r²SCAN run on monoclinic MgCdGe2O4 (Pm) finished: avg. NN distance at the Ge site (4 neighbors) = 2.042 angstrom
PBEsol run on monoclinic MgGeZn2O4 (Pm) finished: avg. NN distance at the Ge site (4 neighbors) = 2.060 angstrom
PBEsol run on monoclinic Cd4GeS6 (cadmium thiogermanate) (Cc) finished: avg. NN distance at the Ge site (4 neighbors) = 2.212 angstrom
PBEsol run on monoclinic MgZnGe2O6 (Cm) finished: avg. NN distance at the Ge site (4 neighbors) = 1.781 angstrom